Simulation summary

## CoPdF4 [Cmmm], +1.5% biaxial strain in the (001) plane
PBE results
remark: doubtful
DOS near E$_F$ (about ±0.2 eV): 0.521 states/eV per atom
spin polarization near the Fermi level: -21.16 %
E$_{strained}$ − E$_{unstrained}$: -22.58 meV per atom

## orthorhombic Ag$_3$Cd$_3$Sn$_2$ [Pmm2]
PBE results
DOS near E$_F$ (about ±0.2 eV): 0.318 states/eV per atom

## hexagonal InBN$_2$ [P-6m2], constrained to the GaBN$_2$ lattice
r2SCAN+rVV10 results
DOS near E$_F$ (about ±0.2 eV): 0.190 states/eV per atom
average Fermi velocity: 4.004 10⁵ m/s

## tetragonal Ag$_2$CuIn [I-4m2], constrained to the Ag$_2$CuAl lattice
AM05 results
DOS near E$_F$ (about ±0.2 eV): 0.285 states/eV per atom
average Fermi velocity: 11.62 10⁵ m/s

## trigonal LuTiSeO$_6$ [P312], at 4 GPa
PBE results
remark: doubtful: the average over energy may be far from the value at the Fermi level itself, and can even change the other way
DOS near E$_F$ (about ±0.2 eV): 0.486 states/eV per atom

## tetragonal LaMnFeGe$_2$ [I-4m2], uniaxially strained by +1.5% along [110]
RPBE results
remark: doubtful
DOS near E$_F$ (about ±0.2 eV): 0.581 states/eV per atom
spin polarization near the Fermi level: 25.13 %
maximum local spin moment: 3.060 Bohr magnetons

## 1T-PtSe$_2$, ε$_{biax}$ = +1% in the (0001) plane
r2SCAN results
DOS near E$_F$ (about ±0.2 eV): 0.204 states/eV per atom

## rutile WO$_2$ [P4$_2$/mnm]
r2SCAN results
DOS near E$_F$ (about ±0.2 eV): 0.231 states/eV per atom

## monoclinic Ti$_3$SeS$_2$ [Cm], ε = +1.6% along [100], all other strain components zero
GFN1-xTB (tight binding) results
DOS near E$_F$ (about ±0.2 eV): 2.089 states/eV per atom

## monoclinic Ru$_4$Ir [Cm]
PBEsol results
DOS near E$_F$ (about ±0.2 eV): 0.774 states/eV per atom

## cubic NiTi$_2$ [Fm-3m]
TPSS results
DOS near E$_F$ (about ±0.2 eV): 1.808 states/eV per atom

## trigonal Ge$_2$Au$_2$Te$_5$ [P-3m1]
LDA results
DOS near E$_F$ (about ±0.2 eV): 0.386 states/eV per atom

## monoclinic RuPtNi$_2$Si$_4$ [Pm]
PBEsol results
DOS near E$_F$ (about ±0.2 eV): 0.346 states/eV per atom

## tetragonal Sr$_2$NbTiO$_6$ [P4/mmm], ε = +1.6% along [001], all other strain components zero
AM05 results
DOS near E$_F$ (about ±0.2 eV): 0.201 states/eV per atom

## hexagonal HfCoGa [P-62m], ε$_{biax}$ = -1.5% in the (10-10) plane
PBEsol results
DOS near E$_F$ (about ±0.2 eV): 0.687 states/eV per atom
E$_{strained}$ − E$_{unstrained}$: 5.967 meV per atom
average of the two in-plane principal stresses (tension taken as positive): -4.372 GPa

## tetragonal TiMoN [I4$_1$md], ε$_{biax}$ = +1.6% in the (001) plane
MS2 results
DOS near E$_F$ (about ±0.2 eV): 0.808 states/eV per atom